DFT results

Formula & Space group & Theory & Theoretical band gap [eV] & experimental value \\
\hline
ordered Hf0.5Ti0.5O2 & #13 & HSE06 hybrid DFT & 4.83 & Hf0.5Ti0.5O2 (orthorhombic, Pbcn): optical gap = 3.42 eV (film, as deposited, indirect allowed transition, XPS Hf:Ti 0.48:0.52, optical absorption) \\
alpha-quartz SiO2 & #154 & DD-r2SCANH & 10.52 & band gap = 8.9 eV (α-quartz) \\
Na4Pb2Si3O12 & #167 & HSE06 hybrid DFT & 3.29 & - \\
ordered Ga1.875Al0.125Sn0.875Si0.125O5 & #6 & r2SCANh & 3.86 & - \\
Cs3Zn3As2P & Cmcm & r2SCAN meta-GGA & 0.76 & - \\
Rh2CuGa4 & #166 & r2SCAN meta-GGA & 0.00 & - \\
α-Na2MoO4 & - & an optimally tuned hybrid with spin-orbit coupling & 7.25 & optical gap = 4.57 eV (absorption edge from [F(R)hv]^2 plot, UV-Vis diffuse reflectance) \\
Ir2CuB2 & #5 & r2SCAN meta-GGA & 0.00 & - \\
Li3TeF & #221 & HSE06 hybrid DFT & 3.60 & - \\
Ba16GdSc15O40 & #1 & HSE06 hybrid DFT & 4.11 & - \\
Sr6BeTh6F30 & #148 & DD-r2SCANH with spin-orbit coupling & 2.58 & - \\
SrLaGa3O7 & Cmm2 & HSE06 hybrid DFT & 5.04 & - \\
Ag3Ta4S8 & #186 & HSE06 hybrid DFT & 0.00 & - \\
Zn(OH)F & #62 & HSE06 hybrid DFT & 4.77 & Zn(OH)F (Pna21): optical gap = 3.6 eV (298 K, direct transition assumed in Tauc analysis, UV-Vis Tauc plot) \\
KLi2Ba2H5Cl2 & #139 & HSE06 hybrid DFT & 4.53 & - \\
CsBeVO4 & #216 & DD-r2SCANH with spin-orbit coupling & 6.60 & - \\